Calculations on TbWB4 [Pbam] (at 300 K) with DFT-r2SCAN yield a frequency at 50% cumulative lattice thermal conductivity of 90 cm-1 and a frequency at 90% cumulative lattice thermal conductivity of 140 cm-1. With DFT-r2SCAN, we obtain for orthorhombic strontium palladium oxide (SrPdO3) [No. 63] (at 300 K) a frequency at 50% cumulative lattice thermal conductivity of 101 cm-1 and a frequency at 90% cumulative lattice thermal conductivity of 244 cm-1. With DFT-r2SCAN, we obtain for orthorhombic strontium holmium sulfide (SrHo2S4) [No. 62] (at 600 K) a frequency at 50% cumulative lattice thermal conductivity of 40 cm-1 and a frequency at 90% cumulative lattice thermal conductivity of 104 cm-1. With DFT-r2SCAN, we obtain for Ba4Sn3O10 [I4/mmm] (at 600 K) a frequency at 50% cumulative lattice thermal conductivity of 65 cm-1 and a frequency at 90% cumulative lattice thermal conductivity of 292 cm-1. Calculations on hexagonal lanthanum zinc aluminum oxide (LaZnAl11O19) [No. 186] (at 600 K) with DFT-r2SCAN yield a frequency at 50% cumulative lattice thermal conductivity of 121 cm-1 and a frequency at 90% cumulative lattice thermal conductivity of 345 cm-1. Calculations on Rb2CuVS4 [Fddd] (at 300 K) with r²SCAN+rVV10 yield a frequency at 50% cumulative lattice thermal conductivity of 42 cm-1 and a frequency at 90% cumulative lattice thermal conductivity of 153 cm-1. With r²SCAN+rVV10, we obtain for tetragonal europium bromide (EuBr2) [No. 85] (at 300 K) a frequency at 50% cumulative lattice thermal conductivity of 23 cm-1 and a frequency at 90% cumulative lattice thermal conductivity of 106 cm-1. With DFT-r2SCAN, we obtain for Sr3Ga3Ge2SbO14 [P321] (at 300 K) a frequency at 50% cumulative lattice thermal conductivity of 53 cm-1 and a frequency at 90% cumulative lattice thermal conductivity of 240 cm-1. Calculations on double perovskite Ba2O6RuTm (at 600 K) with DFT-r2SCAN yield a frequency at 50% cumulative lattice thermal conductivity of 74 cm-1 and a frequency at 90% cumulative lattice thermal conductivity of 191 cm-1. With DFT-r2SCAN, we obtain for YPO4 [P21/c] (at 300 K) a frequency at 50% cumulative lattice thermal conductivity of 77 cm-1 and a frequency at 90% cumulative lattice thermal conductivity of 235 cm-1. Calculations on InNbTeO5(TeO3) [Pca21] (at 300 K) with DFT-r2SCAN yield a frequency at 50% cumulative lattice thermal conductivity of 59 cm-1 and a frequency at 90% cumulative lattice thermal conductivity of 344 cm-1. Calculations on Mn3Fe2Ge3O12 [Ia-3d] (at 300 K) with r²SCAN+U yield a frequency at 50% cumulative lattice thermal conductivity of 76 cm-1 and a frequency at 90% cumulative lattice thermal conductivity of 357 cm-1. With r²SCAN+rVV10, we obtain for monoclinic magnesium gallium iodide (MgGa2I8) [No. 12] (at 300 K) a frequency at 50% cumulative lattice thermal conductivity of 21 cm-1 and a frequency at 90% cumulative lattice thermal conductivity of 61 cm-1. With r²SCAN+rVV10, we obtain for monoclinic manganese tin selenide (MnSnSe4) [No. 10] (at 600 K) a frequency at 50% cumulative lattice thermal conductivity of 48 cm-1 and a frequency at 90% cumulative lattice thermal conductivity of 96 cm-1. Calculations on triclinic Bi6CaO20P4 [No. 2] (at 300 K) with DFT-r2SCAN yield a frequency at 50% cumulative lattice thermal conductivity of 33 cm-1 and a frequency at 90% cumulative lattice thermal conductivity of 225 cm-1. With DFT-r2SCAN, we obtain for Li3Y(BO3)2 [P21/c] (at 600 K) a frequency at 50% cumulative lattice thermal conductivity of 65 cm-1 and a frequency at 90% cumulative lattice thermal conductivity of 184 cm-1. Calculations on cubic thorium iron phosphide (ThFe4P12) [No. 204] (at 600 K) with DFT-r2SCAN yield a frequency at 50% cumulative lattice thermal conductivity of 173 cm-1 and a frequency at 90% cumulative lattice thermal conductivity of 266 cm-1. With r²SCAN+rVV10, we obtain for In2TeSe [P-6m2] (at 600 K) a frequency at 50% cumulative lattice thermal conductivity of 36 cm-1 and a frequency at 90% cumulative lattice thermal conductivity of 67 cm-1. With DFT-r2SCAN, we obtain for beta-O3Te (at 600 K) a frequency at 50% cumulative lattice thermal conductivity of 107 cm-1 and a frequency at 90% cumulative lattice thermal conductivity of 184 cm-1. With DFT-r2SCAN, we obtain for pyrite-type PtP2 [Pa-3] (at 600 K) a frequency at 50% cumulative lattice thermal conductivity of 93 cm-1 and a frequency at 90% cumulative lattice thermal conductivity of 155 cm-1. Calculations on orthorhombic thulium cobalt oxide (TmCoO3) [No. 62] (at 300 K) with r²SCAN+U yield a frequency at 50% cumulative lattice thermal conductivity of 70 cm-1 and a frequency at 90% cumulative lattice thermal conductivity of 259 cm-1. Calculations on WMoSe4 [P-6m2] (at 600 K) with r²SCAN+rVV10 yield a frequency at 50% cumulative lattice thermal conductivity of 67 cm-1 and a frequency at 90% cumulative lattice thermal conductivity of 119 cm-1. With DFT-r2SCAN, we obtain for rhombohedral copper manganese chromium selenide (Cu2MnCr3Se8) [No. 166] (at 300 K) a frequency at 50% cumulative lattice thermal conductivity of 45 cm-1 and a frequency at 90% cumulative lattice thermal conductivity of 105 cm-1. Calculations on tetragonal AsNbO5 [No. 85] (at 300 K) with DFT-r2SCAN yield a frequency at 50% cumulative lattice thermal conductivity of 72 cm-1 and a frequency at 90% cumulative lattice thermal conductivity of 226 cm-1.